DFT results

Compound	Space group	Theory	Remark	Result
La$_5$Bi$_4$Sb	I4/m, #87	r²SCAN+rVV10	-	imaginary part of the dielectric constant due to interband transitions at 0.5 eV 5.1; imaginary part of the dielectric constant due to interband transitions at 0.75 eV 12; imaginary part of the dielectric constant due to interband transitions at 1 eV 12; imaginary part of the dielectric constant due to interband transitions at 1.25 eV 13; imaginary part of the dielectric constant due to interband transitions at 1.5 eV 12; imaginary part of the dielectric constant due to interband transitions at 2 eV 9.6
Sc$_5$Ga$_2$As$_2$	Cmce, #64	r2SCAN	-	ρλ along the worst axis 59.4 ×10⁻¹⁶ Ω m²; current spin polarisation P 75 %
Y$_2$SnF$_8$	C2/m, #12	r2SCAN	-	volume per atom 13 Å^3/atom
Au$_2$AgSb	Pmmm, #47	r2SCAN	metallic, and in good metals electrons carry most of the heat	Pugh ratio (K/G) 4.06; longitudinal wave speed c$_L$ 3.21 km s⁻¹; shear-wave speed c$_s$ 1.38 km s⁻¹; average speed of sound 1.56 km s⁻¹; θ$_{Debye}$ 170 K; amorphous limit of the lattice thermal conductivity 0.44 W/m-K